Q: What does rev-vdW-DF2 give for TlAgTeO3 (Iba2, orthorhombic) (shear strain of +1.12% between the [100] and [010] directions)?
A: The mean nearest-neighbour distance is 2.086 Å, the minimum first-shell coordination distance d_min of Te is 1.906 Å and the maximum distance from Te to its first-shell neighbors is 1.915 Å.

Q: What does rev-vdW-DF2 give for Ge4SSeTe2 (Pm, monoclinic) (shear strain of +1.12% between the [100] and [010] directions)?
A: The mean nearest-neighbour distance is 2.625 Å, the minimum first-shell coordination distance d_min of Ge is 2.419 Å and the maximum distance from Ge to its first-shell neighbors is 2.783 Å.

Task: estimate the r2SCAN+rVV10 result for a sheet of GeSc2Se4 (+0.75% biaxial strain in its plane).
Answer: mean nearest-neighbour distance 2.633 Å, thickness d from the bottommost to the topmost atom 10.49 Å, minimum first-shell coordination distance d_min of Ge 2.593 Å and maximum distance from Ge to its first-shell neighbors 2.593 Å

Q: What does PBE+D3(BJ) give for SnZrS3Te (P3m1, trigonal) (-1.5% (0001) biaxial strain, out-of-plane dimension fixed)?
A: The mean nearest-neighbour distance is 2.623 Å, the minimum first-shell coordination distance d_min of Te is 2.906 Å and the maximum distance from Te to its first-shell neighbors is 2.932 Å.

Task: estimate the DFT (PBEsol) result for a 2D form of MoWSe4 (under an in-plane biaxial strain of +1%).
Answer: mean nearest-neighbour distance 2.524 Å, thickness d from the bottommost to the topmost atom 3.314 Å, minimum first-shell coordination distance d_min of W 2.523 Å and maximum distance from W to its first-shell neighbors 2.528 Å

Q: What does r2SCAN meta-GGA give for ZnMg2CdS3Se (Cm, monoclinic) (+2.4% (001) biaxial strain, out-of-plane dimension fixed)?
A: The mean nearest-neighbour distance is 2.459 Å, the minimum first-shell coordination distance d_min of S is 2.404 Å and the maximum distance from S to its first-shell neighbors is 2.589 Å.

Task: estimate the DFT (PBE) result for MgZn3S2Se2 (Pm) (+1.2% shear strain between [001] and [100]).
Answer: mean nearest-neighbour distance 2.412 Å, minimum first-shell coordination distance d_min of Mg 2.444 Å and maximum distance from Mg to its first-shell neighbors 2.535 Å

Q: What does DFT (PBEsol) give for TiAg (P4/nmm) (on the lattice of TiCu)?
A: The mean nearest-neighbour distance is 2.598 Å and the average Ag-site bond length (9 nearest neighbors) is 2.653 Å.

Task: estimate the DFT (PBEsol) result for a sheet of CdGeBr6.
Answer: mean nearest-neighbour distance 2.527 Å, thickness d from the bottommost to the topmost atom 2.955 Å, lattice parameter a 6.661 Å and average Br-site bond length (2 nearest neighbors) 2.621 Å

Task: estimate the DFT (PBE) result for La2S2Te (P-3m1, trigonal) (fixed Nd2S2Te cell).
Answer: mean nearest-neighbour distance 2.898 Å and average La-site bond length (4 nearest neighbors) 2.806 Å

Q: What does DFT (PBE) give for GaTlZnO4 (R3m, rhombohedral) (under uniaxial strain of +2% in the [11-20] direction, other dimensions fixed)?
A: The mean nearest-neighbour distance is 2.031 Å, the minimum first-shell coordination distance d_min of Zn is 2.017 Å and the maximum distance from Zn to its first-shell neighbors is 2.059 Å.

Q: What does DFT (PBE) give for ZnO (R-3m, rhombohedral) (fixed NiO cell)?
A: The mean nearest-neighbour distance is 2.095 Å and the average Zn-site bond length (6 nearest neighbors) is 2.095 Å.